| Formula | Case | Method | Remark | Result |
|---|---|---|---|---|
| gas-phase dissociative ionization e⁻ + Si(OH)3(OMe) → Si(OH)2(OMe) + OH⁺ + 2 e⁻ | - | PBE0-D3(BJ)//ωB97X-D3(BJ) | not checked against measurements | thermochemical threshold energy at 0 K 18.58 eV |
| HCp adsorbed on the copper (111) surface | - | optB88-vdW//rev-vdW-DF2 | the same calculation in rev-vdW-DF2 missed its lab check on binding energies | harmonic free energy of adsorption at 10 Pa (200 °C) 0.64 eV; harmonic free energy of adsorption at 10 Pa (300 °C) 0.89 eV; harmonic free energy of adsorption at 10 Pa (400 °C) 1.14 eV |
| non-crystalline InGaZnO4 | O atom (bonded to 1 In, 1 Ga and 2 Zn; 3.47 Å from the defect) at an O vacancy (charge 0; the missing O was bonded to 2 In, 1 Ga and 1 Zn; nearest metals In at 2.1 Å, Zn at 2.2 Å, In at 2.3 Å, Ga at 2.4 Å and Zn at 3.3 Å) | r2SCAN meta-GGA | such values missed their lab check; a learned potential made the glass | quadrupole coupling C_Q of ¹⁷O -2.41 MHz; field-gradient asymmetry η 0.36 |
| fluorinated monoclinic ZrO2(-111), with 18.0 F per nm² | etch step *ZrF5 + HF(g) → *ZrF5-F + H (on 1 O) (HF splitting its H-F bond), simulation cell of 1.33 nm² | r2SCAN+rVV10 | the surface is metastable, as it has a lower form | Zr-F distance at the transition state (a bond that the reaction forms) 1.99 Å; F-H distance at the transition state (a bond that the reaction breaks) 1.46 Å |
| hydrogenated amorphous silicon carbonitride (SiCN:H) with 39% H (modelled as Si36N22C28H54) | reaction Si-H + H2S → Si-SH + H2 of one molecule with one Si-H bond, at one 1.49 Å bond picked for a low transition state, with the attacked Si bonded to 1 H, 2 N and 1 C, and the leaving H to 1 Si | PBE0-D3(BJ) on r2SCAN+rVV10 geometries | the same calculation in r2SCAN+rVV10 missed its lab check on reaction energies; the glass is a bond-switching model | reaction energy (from the free gas and the empty glass, with the by-product removed to the gas, negative if favourable) -0.64 eV |
| O₂Ge-back-bonded Ge dangling bond near the GeO2/Ge(001) interface of model 2 | 1.2 Å from interface 1 on the amorphous GeO2 side | r2SCAN meta-GGA | one site in one model; a metastable level in HSE06; the same calculation in HSE06 missed its lab check | transition level above valence band of Ge (0/-1) 0.14 eV |
| interstitial-type H defect near the boundary of non-crystalline Al2O3 on non-crystalline InGaZnO4 | on the a-InGaZnO4 side, 2.1 Å from interface 1, bonds: 1 O at charge +1, 1 Zn at charge -1 | HSE06 hybrid DFT | one site in one model; one charge is only metastable; this method missed its lab check | transition level above valence band of amorphous Al2O3 (+1/-1) 3.50 eV; transition level below conduction band of amorphous Al2O3 (+1/-1) 1.94 eV |
| β-ZrF4(100) | reaction Zr(NMe2)* + 3 F* → Zr vacancy + ZrF3(NMe2)(g) at a top Zr atom (originally bonded to 6 F), 1.54 nm² cell | RPBE//r2SCAN+rVV10 | not checked against measurements | desorption energy of the etch product 0.73 eV |
| Si-O scission by HF with HOAc (aqueous, SiO2 modeled as the cluster SiF3-OSiH3) | 3 extra explicit H2O, [preassociated etchant] = 1 M, associative mechanism | ωB97M-V/SMD//B3LYP-D4 | this method missed its lab check | electronic energy of the product complex relative to the separated reactants -58.4 kJ/mol |
| monoclinic HfO2 | Pd(Hf), μ_tot(q = -1) = 1 μB, μ_tot(q = -2) = 0 μB, q = -2 in a metastable atomic configuration | HSE06 + one-dimensional multiphonon theory | a lower electronic state was found; such values missed their lab check badly, and real capture can be far faster | direct multiphonon capture cross-section at 300 K (electron capture at charge -1) 7e-22 cm²; direct multiphonon capture cross-section at 150 K (electron capture at charge -1) 3.6e-23 cm²; direct multiphonon capture cross-section at 450 K (electron capture at charge -1) 6.2e-21 cm²; direct multiphonon capture coefficient at 300 K (electron capture at charge -1) 6.6e-15 cm³/s; activation energy of the capture cross-section near 300 K (electron capture at charge -1) 0.13 eV |
| Si0.5Ge0.5(100)-(2×1), with one H on each dimer atom, after replacing 6.5 H per nm² by Br | 1.23 nm² cell | r2SCAN+rVV10 | from a provisional projection; one random arrangement of the alloy | mean Br-Ge ICOHP (added Br bonded to 1 Ge) -5.82 eV; mean Br-Ge bond order ICOBI (added Br bonded to 1 Ge) 0.92 |
| gas-phase reaction W(OiPr)6 + NH3 → W(NH2)(OiPr)5 + iPrOH | - | ωB97M-V//PBE0-D3(BJ) | not checked against measurements | reaction enthalpy at 298 K 66.6 kJ/mol; Gibbs energy of reaction at 298 K and 1 bar 48 kJ/mol; Gibbs energy of reaction at 500 K and 1 bar 34 kJ/mol; Gibbs energy of reaction at 700 K and 1 bar 19 kJ/mol |